First-principles data

* Ba1 Mg1 O8 Si2 Sr2 (P-3m1): DFT-r2SCAN Frohlich constant for electrons 2.86, polaron binding energy E$_{pol}$ (electron) 148 meV, effective mass of the electron polaron 0.77 m0, dimensionless Fröhlich hole–phonon coupling constant 8.06, average longitudinal optical (LO) phonon energy 49 meV
* Ba4ZrN4 (P-1), electrons: HSE06 + spin-orbit coupling Seebeck coefficient S at T = 900 K and doping concentration 1e+18 cm⁻³ -646 μV/K, Seebeck coefficient S at T = 900 K and doping concentration 1e+19 cm⁻³ -448 μV/K, Seebeck coefficient S at T = 900 K and doping concentration 1e+20 cm⁻³ -253 μV/K, Seebeck coefficient S at T = 900 K and doping concentration 1e+21 cm⁻³ -84 μV/K
* Al1 Na1 P2 S6 (Fdd2): DFT-r2SCAN max. thickness-shear k² 1.0 %, largest thin-film piezoelectric coefficient e$_{31}$,f 0.12 C/m2, (e$_{31}$,f²/ε)_max 0.29 GPa
* V4Fe2Si5 (Ibam): DFT-r2SCAN V a-axis RMS displacement at 298 K 0.059 angstrom, u$_{rms}$(V) along b at 298 K 0.060 angstrom, √⟨u_c²⟩ of V at 298 K 0.068 angstrom, Fe a-axis RMS displacement at 298 K 0.078 angstrom, u$_{rms}$(Fe) along b at 298 K 0.061 angstrom, √⟨u_c²⟩ of Fe at 298 K 0.054 angstrom
* Br10 Co1 Er6 (P-1): r²SCAN+rVV10 Er a-axis RMS displacement at 298 K 0.100 angstrom, u$_{rms}$(Er) along b at 298 K 0.103 angstrom, √⟨u_c²⟩ of Er at 298 K 0.103 angstrom, Co a-axis RMS displacement at 298 K 0.087 angstrom, u$_{rms}$(Co) along b at 298 K 0.088 angstrom, √⟨u_c²⟩ of Co at 298 K 0.088 angstrom
* TiO2-II (Pbcn): DFT-r2SCAN constant-volume specific heat capacity at 298 K 0.691 J/g·K
* Zn4B6O12S (I-43m): DFT-r2SCAN highest longitudinal piezoelectric constant e 0.07 C/m2, max. longitudinal piezo coefficient d 0.4 pC/N, maximum shear piezoelectric coefficient d 0.7 pC/N, magnitude of the hydrostatic piezoelectric strain constant 0.0 pC/N, largest longitudinal open-circuit electric field per unit uniaxial stress 5.8 mV m/N, max. thickness-mode k² 0.0 %
* Mg2 O8 Pd3 (C2/m), for T = 300 K: DFT-r2SCAN ω at 50% κ$_{ph}$ accumulation (100 nm grains) 111 cm⁻¹, ω at 90% κ$_{ph}$ accumulation (100 nm grains) 227 cm⁻¹
* Bi1 Mg1 Pd6 (P4/mmm): DFT-r2SCAN electron–phonon mass-enhancement parameter λ 0.29, share of the total EPC constant due to the three lowest-frequency phonon branches 34 %, superconducting transition temperature 0.00 K, T$_{c}$ (anisotropic) 0.00 K, γ (with electron-phonon mass enhancement) 15 mJ/(K² mol of formula units), sum of the spin-up and spin-down DOS at the Fermi energy 0.60 per eV per atom
* Ir2Si (Pnma), at 300 K: DFT-r2SCAN ω at 50% κ$_{ph}$ accumulation (100 nm grains) 91 cm⁻¹, ω at 90% κ$_{ph}$ accumulation (100 nm grains) 152 cm⁻¹
* antiferroelectric KCN, mobile electrons: HSE06 + spin-orbit coupling Seebeck coefficient S at T = 300 K and doping concentration 1e+18 cm⁻³ -545 μV/K, Seebeck coefficient S at T = 300 K and doping concentration 1e+19 cm⁻³ -349 μV/K, Seebeck coefficient S at T = 300 K and doping concentration 1e+20 cm⁻³ -167 μV/K, Seebeck coefficient S at T = 300 K and doping concentration 1e+21 cm⁻³ -74 μV/K
* B3 Ca4 O10 Sm1 (Cm): DFT-r2SCAN largest ω$_{LO}$ among the polar modes 1360 cm⁻¹
* Gd2S3-type Y$_{2}$O$_{3}$ (Pnma): DFT-r2SCAN % change in a per 1% change in cell volume 0.27, percentage b-axis strain at 1% volumetric strain 0.23, percentage lattice strain Δc/c at 1% volume dilatation 0.50
* Mg2Al2Te2Se3 (P-3m1): r²SCAN+rVV10 √⟨u_c²⟩ of Mg at 298 K 0.128 angstrom, square root of the mean-square displacement (MSD) of Mg along an axis normal to c at 298 K 0.126 angstrom, √⟨u_c²⟩ of Al at 298 K 0.117 angstrom, square root of the mean-square displacement (MSD) of Al along an axis normal to c at 298 K 0.112 angstrom, √⟨u_c²⟩ of Te at 298 K 0.120 angstrom, square root of the mean-square displacement (MSD) of Te along an axis normal to c at 298 K 0.106 angstrom
* Ga1 Pd2 Sb1 Zr2 (I-42d): DFT-r2SCAN static dielectric constant 22.9
* Ge3 Np1 (Pm-3m): DFT-r2SCAN absolute Raman scattering efficiency of the strongest line 0 ×10⁻⁹ per cm per sr, total Raman scattering efficiency S 0 ×10⁻⁹ per cm per sr
* F1 K5 O16 Pr4 Si4 (I-4): DFT-r2SCAN (remark: signs depend on the cell's orientation) ionic Pockels tensor component r$_{51}$^ion 0.09 pm/V, ionic Pockels tensor component r$_{13}$^ion 0.01 pm/V, ionic Pockels tensor component r$_{41}$^ion 0.05 pm/V, ionic Pockels tensor component r$_{63}$^ion -0.01 pm/V
* Sc4SeS2 (R-3m): DFT-r2SCAN frequency of the highest phonon mode 346 cm⁻¹, ⟨ω$_{ph}$⟩ 212 cm⁻¹, Debye characteristic temperature from the first moment of the phonon spectrum 406 K, maximum phonon gap 81 cm⁻¹, zero-point vibrational energy 39.4 meV per atom, constant-volume specific heat capacity at 298 K 0.491 J/g·K
* Gd2 Ir1 O6 (P2$_{1}$2$_{1}$2$_{1}$), for T = 600 K: DFT-r2SCAN phonon frequency below which 50% of the heat is carried 43 cm⁻¹, phonon frequency below which 90% of the heat is carried 96 cm⁻¹
* Bi2 Ca1 O6 (P4$_{2}$/mnm), mobile electrons: r²SCAN + spin-orbit coupling (remark: The undoped crystal's own electrons and holes change the coefficient by 10 μV/K or more up to 10¹⁸ per cm³ at 300 K, up to 10¹⁹ at 600 K and up to 10¹⁹ at 900 K, and the second set's often at heavier doping and lower temperature too. Those values hang on the gap, and on giving electrons and holes the same relaxation time. r2SCAN usually makes a gap too narrow. HSE06 gives these bands a gap of 0.99 eV) maximum S²σ/τ at 900 K for abs(S) ≥ 100 μV/K 9.5 ×10¹⁰ W/(m K² s)
* Ga2TeSe2 (Cc), electrons: HSE06 + spin-orbit coupling Seebeck coefficient S at T = 900 K and doping concentration 1e+18 cm⁻³ -623 μV/K, Seebeck coefficient S at T = 900 K and doping concentration 1e+19 cm⁻³ -428 μV/K, Seebeck coefficient S at T = 900 K and doping concentration 1e+20 cm⁻³ -255 μV/K, Seebeck coefficient S at T = 900 K and doping concentration 1e+21 cm⁻³ -134 μV/K
* Ba3GdRe2O9 (P63/mmc): DFT-r2SCAN vibrational free energy at 50 K 49 meV per atom, vibrational free energy at 100 K 46 meV per atom, vibrational free energy at 200 K 31 meV per atom, vibrational free energy at 298 K 7 meV per atom, vibrational free energy at 600 K -105 meV per atom, vibrational free energy at 1000 K -311 meV per atom
* αII-VO(PO$_{4}$), mobile electrons: r²SCAN + spin-orbit coupling (remark: The electrons are so heavy that they may hop rather than move in bands, which the calculation assumes) Seebeck coefficient S at T = 900 K and doping concentration 1e+18 cm⁻³ -848 μV/K, Seebeck coefficient S at T = 900 K and doping concentration 1e+19 cm⁻³ -649 μV/K, Seebeck coefficient S at T = 900 K and doping concentration 1e+20 cm⁻³ -451 μV/K, Seebeck coefficient S at T = 900 K and doping concentration 1e+21 cm⁻³ -252 μV/K
* Al1 F4 K1 (P2$_{1}$/m): DFT-r2SCAN (remark: without LO-TO splitting) maximum zone-center phonon frequency (no LO-TO splitting) 697 cm⁻¹